Compound & Symmetry & Case & Theory & Result \\
\hline
Hf₄VC₃P₂ & P3̄m1 & - & r2SCAN & volumetric mass density 10.32 g cm⁻³; energy relative to competing phases 18 meV/atom; cohesive energy E_c 7.09 eV/atom; N(E_F) 0.24 per eV per atom \\
La₃Hf₄N₄ & P3̄m1 & - & r2SCAN & volumetric mass density 10.18 g cm⁻³; cohesive energy E_c 6.42 eV/atom; N(E_F) 0.544 per eV per atom \\
MgScAlS4 & Pnma & no spin & r2SCAN+rVV10 & volumetric mass density 2.60 g cm⁻³; cohesive energy E_c 4.90 eV/atom \\
HfFeSi₃ & Amm2 & - & r2SCAN & volumetric mass density 7.24 g cm⁻³; cohesive energy E_c 5.36 eV/atom; N(E_F) 0.283 per eV per atom \\
KFeSiO4 & P21/c & - & r2SCAN+U & volumetric mass density 2.94 g cm⁻³ \\
Pt2IrO6 & C2/m & - & r2SCAN & volumetric mass density 11.26 g cm⁻³; energy relative to competing phases 42 meV/atom; cohesive energy E_c 4.64 eV/atom; N(E_F) 0.16 per eV per atom \\
Cr2Mo2Te5 & P-1 & - & r2SCAN+rVV10 & volumetric mass density 7.05 g cm⁻³; energy relative to competing phases 38 meV/atom; cohesive energy E_c 3.89 eV/atom; N(E_F) 0.37 per eV per atom \\
CrAgGe2 & P1 & - & r2SCAN & volumetric mass density 6.78 g cm⁻³; energy relative to competing phases 147 meV/atom; cohesive energy E_c 3.39 eV/atom; N(E_F) 0.27 per eV per atom \\
Ba₂Bi₂OSe₄ & C2/m & - & r2SCAN & volumetric mass density 6.40 g cm⁻³; energy relative to competing phases 38 meV/atom; cohesive energy E_c 3.88 eV/atom \\
MoTe & P6₃/m & - & r2SCAN+rVV10 & volumetric mass density 6.83 g cm⁻³; cohesive energy E_c 4.49 eV/atom; N(E_F) 0.433 per eV per atom \\
YScAl₂O₃N₂ & Cmcm & - & r2SCAN & volumetric mass density 4.77 g cm⁻³; energy relative to competing phases 200 meV/atom; cohesive energy E_c 6.39 eV/atom \\
Sc₂Ti₃IrO₁₂ & P2/c & - & r2SCAN+U & volumetric mass density 5.25 g cm⁻³; energy relative to competing phases 23 meV/atom \\
KBaFe₃CoAs₄ & Ccc2 & - & r2SCAN & volumetric mass density 5.53 g cm⁻³; energy relative to competing phases 13 meV/atom; cohesive energy E_c 3.84 eV/atom; N(E_F) 0.14 per eV per atom \\
Pb2TiO3 & Cmcm & - & r2SCAN+U+rVV10 & volumetric mass density 8.62 g cm⁻³; energy relative to competing phases 282 meV/atom; N(E_F) 0.19 per eV per atom \\
La3RuSn & Pnma & - & r2SCAN & volumetric mass density 6.61 g cm⁻³; energy relative to competing phases 45 meV/atom; cohesive energy E_c 4.86 eV/atom; N(E_F) 0.69 per eV per atom \\
Sr₃SnO₄ & Pbcm & - & r2SCAN & volumetric mass density 5.36 g cm⁻³; energy relative to competing phases 72 meV/atom; cohesive energy E_c 5.07 eV/atom \\